antipolar orthorhombic (Pbca) Hf0.5Zr0.5O2 with Ca on 3.12% of the cation sites and compensating vacancies on 1.56% of the O sites, clamped to the polar phase's (001) plane at 0% biaxial strain, in its own lowest orientation, one quasi-random Zr16Hf15CaO63 cell | r²SCAN+rVV10 | mean Bader charge of Ca: 1.58 e | mean Bader charge of Hf: 2.73 e | mean Bader charge of Zr: 2.69 e | mean Bader charge of O: -1.36 e
tetragonal (P42/nmc) Hf0.5Zr0.5O2 with Ca on 6.25% of the cation sites and compensating vacancies on 3.12% of the O sites, clamped to the polar phase's (111) plane at 0% biaxial strain, in its own lowest orientation, one quasi-random Hf15Zr15Ca2O62 cell | r²SCAN+rVV10 (remark: the tetragonal cell is distorted, and is tetragonal only on average) | mean Bader charge of Ca: 1.60 e | mean Bader charge of Hf: 2.73 e | mean Bader charge of Zr: 2.69 e | mean Bader charge of O: -1.36 e
vacancy-compensated Ca-doped Pca2₁ ZrO2, Ca on 3.12% of cation sites and vacancies on 1.56% of O sites, clamped to the polar phase's (001) plane at +1% biaxial strain, in its own lowest orientation, one quasi-random Zr31CaO63 cell | r²SCAN+rVV10 | mean Bader charge of Ca: 1.58 e | mean Bader charge of Zr: 2.69 e | mean Bader charge of O: -1.35 e
antipolar orthorhombic (Pbca) ZrO2 with Ca on 9.38% of the cation sites and compensating vacancies on 4.69% of the O sites, stress-free, one quasi-random Zr29Ca3O61 cell | r²SCAN+rVV10 | mean Bader charge of Ca: 1.59 e | mean Bader charge of Zr: 2.68 e | mean Bader charge of O: -1.35 e